DFT results

crystal; system; theory; remark; result
gaseous SiCl2(NH3); name: amminedichlorosilicon; B2GP-PLYP-D3(BJ)//ωB97X-D3(BJ); not checked against measurements; "first vertical ionization energy 8.50 eV; AIE 7.68 eV; EA_ad (anion is a loosely bound fragment complex) 0.55 eV; VDE (fragmented anion, loosely held together) 1.65 eV"
gaseous SnCl3(NSi2H6); name: trichloro(disilylamido)tin; r2SCAN-D4//ωB97X-D3(BJ); not checked against measurements; "first vertical ionization energy 9.64 eV; EA_vert 1.03 eV; EA (adiabatic) 2.43 eV; vertical detachment energy (VDE) of the anion 3.71 eV"
gaseous CH2I; name: iodomethyl radical; CCSD(T)//ωB97X-D3(BJ); not checked against measurements; "first vertical ionization energy 8.26 eV; EA_vert 0.47 eV; EA (adiabatic) 1.12 eV; vertical detachment energy (VDE) of the anion 1.90 eV"
gaseous TeH(NEtMe); name: (ethylmethylamido)hydridotellurium; r2SCAN-D4//ωB97X-D3(BJ); not checked against measurements; "first vertical ionization energy 8.10 eV; EA_ad (anion is a loosely bound fragment complex) 0.96 eV; VDE (fragmented anion, loosely held together) 2.37 eV"
gaseous Ge(GeH3)Cl3; name: trichloro(germyl)germane; r2SCAN-D4//ωB97X-D3(BJ); this method's mean absolute error is over its lab check's limit; first vertical ionization energy 10.18 eV
gaseous Ru(PF3)2; name: bis(trifluorophosphine)ruthenium; r2SCAN-D4//ωB97X-D3(BJ); "not checked against measurements; a ground state's spin is unsure"; "first vertical ionization energy 7.74 eV; AIE 7.17 eV; EA_vert 1.48 eV; EA (adiabatic) 1.96 eV"
gaseous InH(NH3); name: amminehydridoindium; B2GP-PLYP-D3(BJ)//ωB97X-D3(BJ); not checked against measurements; "first vertical ionization energy 7.09 eV; AIE 6.90 eV; EA_ad (anion is a loosely bound fragment complex) 0.03 eV; VDE (fragmented anion, loosely held together) 0.35 eV"
gaseous TiF4(OH2); name: aquatetrafluorotitanium; B2GP-PLYP-D3(BJ)//ωB97X-D3(BJ); not checked against measurements; "first vertical ionization energy 13.99 eV; EA_vert 0.28 eV; EA_ad (anion is a loosely bound fragment complex) 1.64 eV; VDE (fragmented anion, loosely held together) 3.14 eV"
gaseous Ir(PF3)2; name: bis(trifluorophosphine)iridium; r2SCAN-D4//ωB97X-D3(BJ); not checked against measurements; "first vertical ionization energy 8.18 eV; AIE 7.54 eV; EA_vert 1.82 eV; EA (adiabatic) 2.73 eV; vertical detachment energy (VDE) of the anion 3.31 eV"
gaseous V(OMe); name: methoxovanadium; r2SCAN-D4//ωB97X-D3(BJ); not checked against measurements; "first vertical ionization energy 6.78 eV; AIE 6.50 eV; EA_vert 0.45 eV; EA (adiabatic) 0.47 eV; vertical detachment energy (VDE) of the anion 0.51 eV"
gaseous Mg(NH2)(NEtMe); name: amido(ethylmethylamido)magnesium; r2SCAN-D4//ωB97X-D3(BJ); not checked against measurements; "first vertical ionization energy 7.05 eV; AIE 6.84 eV; EA (adiabatic) 0.40 eV; vertical detachment energy (VDE) of the anion 1.00 eV"
gaseous SiHCl; name: chlorosilylene; B2GP-PLYP-D3(BJ)//ωB97X-D3(BJ); -; "first vertical ionization energy 9.37 eV; AIE 9.01 eV; EA (adiabatic) 1.12 eV"
gaseous HCNH; name: iminomethyl radical; PBE0-D3(BJ)//ωB97X-D3(BJ); not checked against measurements; "first vertical ionization energy 9.02 eV; vertical detachment energy (VDE) of the anion 0.69 eV"
gaseous POF3; name: phosphoryl fluoride; PBE0-D3(BJ)//ωB97X-D3(BJ); not checked against measurements; "first vertical ionization energy 13.24 eV; AIE 12.32 eV; EA (adiabatic) 0.24 eV; vertical detachment energy (VDE) of the anion 3.29 eV"
gaseous Se(NH2)(OiPr); name: amido(isopropoxo)selenium; CCSD(T)//ωB97X-D3(BJ); not checked against measurements; "first vertical ionization energy 8.64 eV; EA (adiabatic) 0.30 eV; vertical detachment energy (VDE) of the anion 1.99 eV"
gaseous NbH5; name: niobium pentahydride; B2GP-PLYP-D3(BJ)//ωB97X-D3(BJ); not checked against measurements; "first vertical ionization energy 11.17 eV; adiabatic ionization energy (rearranged cation) 7.75 eV; EA_vert 1.37 eV; EA (adiabatic) 1.63 eV; vertical detachment energy (VDE) of the anion 1.83 eV"
gaseous Y(SiH3)3; name: tris(silyl)yttrium; PBE0-D3(BJ)//ωB97X-D3(BJ); not checked against measurements; "first vertical ionization energy 8.18 eV; adiabatic ionization energy (rearranged cation) 6.29 eV; EA_vert 1.59 eV; EA (adiabatic) 1.79 eV; vertical detachment energy (VDE) of the anion 1.87 eV"
gaseous W(O)Me; name: methyloxotungsten; B2GP-PLYP-D3(BJ)//ωB97X-D3(BJ); not checked against measurements; "first vertical ionization energy 7.86 eV; AIE 7.37 eV; EA_vert 1.28 eV; EA (adiabatic) 1.33 eV; vertical detachment energy (VDE) of the anion 1.33 eV"
gaseous GaH3(AsH3); name: (arsine)trihydridogallium; CCSD(T)//ωB97X-D3(BJ); not checked against measurements; "first vertical ionization energy 10.33 eV; AIE 9.23 eV; EA_ad (anion is a loosely bound fragment complex) 0.48 eV; VDE (fragmented anion, loosely held together) 2.46 eV"
gaseous SbOBr3; name: tribromooxoantimony; CCSD(T)//ωB97X-D3(BJ); not checked against measurements; "first vertical ionization energy 10.52 eV; AIE 9.89 eV; EA_vert 1.90 eV; EA (adiabatic) 3.07 eV; vertical detachment energy (VDE) of the anion 3.77 eV"
gaseous CrOF2; name: difluorooxochromium; B2GP-PLYP-D3(BJ)//ωB97X-D3(BJ); "not checked against measurements; spin-contaminated"; "first vertical ionization energy 12.14 eV; AIE 10.31 eV; EA_vert 2.01 eV; EA (adiabatic) 2.59 eV"
gaseous CCl3Br; name: bromotrichloromethane; ωB97M-V//ωB97X-D3(BJ); -; first vertical ionization energy 10.83 eV
gaseous Rh(EtCp)(cod); name: (1,5-cyclooctadiene)(ethylcyclopentadienyl)rhodium; B2GP-PLYP-D3(BJ)//ωB97X-D3(BJ); not checked against measurements; "first vertical ionization energy 6.87 eV; AIE 6.59 eV"
gaseous TeH(SiMe3); name: hydrido(trimethylsilyl)tellurium; r2SCAN-D4//ωB97X-D3(BJ); not checked against measurements; "first vertical ionization energy 8.07 eV; AIE 7.85 eV"